Computed values

Task: estimate the r2SCAN meta-GGA result for trigonal Bi3Ga3Au4 (P3m1).
Answer: mean atomic volume 23 Å3/atom

Task: estimate the rev-vdW-DF2 result for rhombohedral SiAsH6F (R3m).
Answer: calculated band gap 4.4 eV

Q: What does r²SCAN+rVV10 give for trigonal Sn2TiSSe5 (P3m1)?
A: The mean atomic volume is 25 Å3/atom.

Task: estimate the HSE06 hybrid DFT result for tetragonal ZnPt5P (P4/mmm) (under an applied pressure of 10 GPa).
Answer: N(E) within ~0.2 eV of EF 0.290 states/eV per atom

Q: What does PBEsol+SOC give for Na2AlNiO4 (P2/m) (remark: not the ground state)?
A: The total magnetic moment per atom is 0.0 μB per atom.

Task: estimate the HSE06 hybrid DFT result for tetragonal In2LiAsS2 (I-4m2).
Answer: CBM effective mass 0.15 m₀

Q: What does N12 give for tetragonal Cd4Sb2S (I4/mmm)?
A: The N(E) within ~0.2 eV of EF is 0.407 states/eV per atom.

Q: What does RPA@r²SCAN give for tetragonal OsCoYGe2 (I-4m2)?
A: The ΔEf is -0.5 eV per atom.